First-principles data

At the r²SCAN level, La2CoAgGa (P21/m) shows a ΔEf of -0.29 eV atom⁻¹.
At the r²SCAN level, rhombohedral Zr3Ni8Zn (R3m) shows a ΔEf of -0.41 eV atom⁻¹.
At the r²SCAN level, D022 WNi3 shows a ΔEf of -0.04 eV atom⁻¹.
According to r2SCAN+rVV10, monoclinic Cs6HI3Cl2 (C2/m) has a ΔEf of -1.68 eV atom⁻¹.
At the r²SCAN level, tetragonal ScPd2In7 (I4/mmm) shows a ΔEf of -0.46 eV atom⁻¹.
At the r2SCAN+rVV10 level, monoclinic K3Ce3CdS8 (C2/m) shows a ΔEf of -1.75 eV atom⁻¹.
At the r²SCAN level, orthorhombic Sr3MgZn3 (Cmcm) shows a ΔEf of -0.18 eV atom⁻¹.
At the r²SCAN level, Cs2Ac2PuO6 (C2/m) shows a ΔEf of -2.92 eV atom⁻¹.
At the r²SCAN level, tetragonal CaLa4Zn5 (P4/mmm) shows a ΔEf of -0.31 eV atom⁻¹.
At the r²SCAN level, AcSb5O12 (R-3m) shows a ΔEf of -1.89 eV atom⁻¹.
At the r2SCAN+rVV10 level, orthorhombic CaLaCuTe2Se (Cmcm) shows a ΔEf of -1.49 eV atom⁻¹.
At the r2SCAN+rVV10 level, orthorhombic Sr4InSnN2 (Amm2) shows a ΔEf of -0.73 eV atom⁻¹.
According to r²SCAN, ZrPd5Zn4 (P4/mmm) has a ΔEf of -0.60 eV atom⁻¹.
According to r²SCAN, Cs2ZrW3O12 (C2) has a ΔEf of -2.64 eV atom⁻¹.
At the r²SCAN level, tetragonal NbCu2Zn3 (P4/mmm) shows a ΔEf of -0.12 eV atom⁻¹.
According to r²SCAN, tetragonal Rb2CaSnO4 (I-4) has a ΔEf of -2.06 eV atom⁻¹.